When a neutral Sn-on-Sb antisite in monoclinic Au5Sn2Sb2 (C2/m) (27-atom supercell, elemental reference states) is calculated with PET-MAD-S 1.6 (machine-learned potential), the defect formation energy is -0.32 eV. When the hexagonal Na2TaVSe4 (11-20) surface (P-6m2) (3.5 Å thick film) is calculated with r²SCAN+D3(BJ)-ATM, the work function φ is 4.18 eV. We ran r²SCAN+rVV10 on Sr2TaTiNi2As4 (C222) and found that its N(E) within ~0.4 eV of EF is 0.577 states/eV per atom and its E_mix (ref. SrTaNiAs2 and SrTiNiAs2, both I-4m2) is -4.051 meV atom⁻¹. We ran r²SCAN on Cd substituting for Al (next to 6 Al and 6 W) in Ti2W2AlC3 (P-6m2) (25% Cd) and found that its cell length a is 3.058 angstrom, its length of lattice vector c is 23.86 angstrom, its ⟨dNN⟩ (dopant site, 12-fold coordination) is 3.050 angstrom and its ΔV/V (per-atom volumes) is 1.344 %. We ran r²SCAN on the orthorhombic ordered InP0.5As0.5 (100) surface (Pmn2_1) (4.2 Å thick film) and found that its γ_surf is 0.53 J m⁻². When orthorhombic Ga3N2P (Cmc2_1) is calculated with HSE06, the cell length a is 10.23 angstrom, the b-axis length is 5.872 angstrom, the length of lattice vector c is 5.535 angstrom, the density ρ is 5.356 g/cc, the nearest-neighbor distance averaged over all atoms is 2.031 angstrom and the minimum interatomic distance is 1.970 angstrom. When the monoclinic MgPd2Ag6 (001) surface (C2/m) (12.0 Å thick film) is calculated with MACE-MPA-0 (machine-learned potential), the γ_surf is 0.92 J m⁻². We ran LDA on rhombohedral RbScTe2 (R-3m) and found that its calculated lowest direct bandgap is 1.241 eV. We ran PBEsol on rhombohedral BaPt2CuGa4 (R-3m) and found that its volume is 18.8 A^3/atom. When the monoclinic Rh7In3 (100) surface (C2/m) (13.7 Å thick film) is calculated with vdW-DF-cx (remark: doubtful: it includes the strain energy of another functional's geometry), the γ_surf is 1.88 J m⁻². We ran rMGGAC on trigonal InAl5P3As3 (P3m1) and found that its N(E) within ~0.4 eV of EF is 0.162 states/eV per atom. We ran TM on trigonal AcMoGeO6 (P312) and found that its N(E) within ~0.4 eV of EF is 0.247 states/eV per atom, its spin polarization near the Fermi level is 66.38 % and its maximum site-projected spin moment is 0.794 μB. We ran PBEsol on the (11-20) surface of CsRhSe2 (P-3m1) (9.7 Å film) and found that its γ_surf is 0.52 J m⁻². When the tetragonal PtAg3Zn4 (110) surface (P4/mmm) (8.2 Å thick film) is calculated with r²SCAN, the work function φ is 4.55 eV. We ran PBEsol on N on the B site in orthorhombic Mg2Rh5B4 (Fmmm) (N doping level: 8.33%) and found that its N(E) within ~0.4 eV of EF is 0.210 states/eV per atom. When a neutral Al-on-Hf antisite (14-fold site) in rhombohedral Hf3Ru4Al (R-3m) (periodic cell with 32 atoms) is calculated with r²SCAN, the mean outward relaxation of the nearest neighbours around the defect is -0.037 angstrom and the maximum atomic displacement in the host lattice is 0.114 angstrom. When the (100) surface of Cu2AlBSe4 (I-4) (13.4 Å film) is calculated with HISS+SOC (remark: doubtful: it includes the strain energy of another functional's geometry), the γ_surf is 0.96 J m⁻². When the tetragonal ordered ZnS0.8Te0.2 (100) surface (I-4) (13.0 Å thick film) is calculated with HISS, the conduction band minimum below the vacuum level is 3.59 eV. When a neutral Al-on-C antisite (site 1 of 2) in trigonal Zr3W3Al2C4 (P-3m1) (periodic cell with 48 atoms) is calculated with r²SCAN+rVV10, the N(E) within ~0.4 eV of EF is 0.346 states/eV per atom. When a neutral Ti vacancy in TiTaW2 (P4mm) (32-atom cell) is calculated with PBEsol, the N(E) within ~0.4 eV of EF is 1.011 states/eV per atom. We ran HSE06 on a neutral interstitial H atom in orthorhombic MgNb2S4 (Pnnm) (periodic cell with 28 atoms) and found that its calculated max. energy gap near EF is 0.659 eV. We ran rMS-RPBEl on the (010) surface of Ga2Al2AsSb3 (Cm) (6.4 Å film) and found that its conduction band minimum below the vacuum level is 4.67 eV. When orthorhombic Cs2WOBr2Cl3 (Fmm2) is calculated with PET-MAD-S 1.6 (machine-learned potential), the volume is 31.3 A^3/atom. We ran PBEsol on Co on the Fe site in tetragonal YFeC (P4_2/mmc) (site fraction 1/8) and found that its N(E) within ~0.4 eV of EF is 0.733 states/eV per atom, its spin polarization near the Fermi level is -31.05 %, its net magnetic moment of the simulation cell (spin only) is 8.277 μB and its maximum site-projected spin moment is 1.330 μB. We ran PBEsol on Pt on the Ir site in tetragonal Ca2IrInN (P4/mmm) (site fraction 1/6) and found that its N(E) within ~0.4 eV of EF is 0.458 states/eV per atom. We ran PBEsol+U on the (001) surface of NiWO4 (P21/c) (10.0 Å film) (remark: doubtful: it includes the strain energy of another functional's geometry) and found that its γ_surf is 1.07 J m⁻². When Al substituting for Ta in wolframite-type ScTaO4 (P2/c) (1 in 4) is calculated with r²SCAN+D3(BJ), the net magnetic moment of the simulation cell (spin only) is 2 μB and the maximum site-projected spin moment is 0.737 μB. When BeZn3Se4 (R3m) is calculated with r²SCAN, the cell length a is 3.921 angstrom and the length of lattice vector c is 38.51 angstrom. We ran PET-MAD-S 1.6 (machine-learned potential) on monoclinic Y2Au2Hg3 (C2/m) and found that its volume is 22.8 A^3/atom. We ran r²SCAN on tetragonal RhPt2Zn (I4/mmm) and found that its cell length a is 3.879 angstrom and its length of lattice vector c is 7.702 angstrom. We ran WC on Sc on the Ba site in double perovskite barium indium tantalate (site fraction 1/8) and found that its calculated max. energy gap near EF is 3.527 eV and its calculated energy of the lowest unoccupied state relative to the highest occupied state is 0.116 eV. We ran PET-OMat-S (machine-learned potential) on the tetragonal Ag4Cu (001) surface (P4/nmm) (19.1 Å thick film) and found that its γ_surf is 0.83 J m⁻².